Simulation summary

formula  space group  system  functional  remark  calculated band gap [eV]
MoTi3  Immm  same cell size and shape as V3Mo  GGA-PBEsol  -  0.00
Ta2AlLaO8  Imm2  -  HSE  -  4.58
VMoS3Se  P3m1  -  PBEsol+DMFT  -  0.00
RhNiAl2  Cmmm  -  HSE03  doubtful: it relaxed to a cell whose proportions differ from the given one's by over 8%  0.00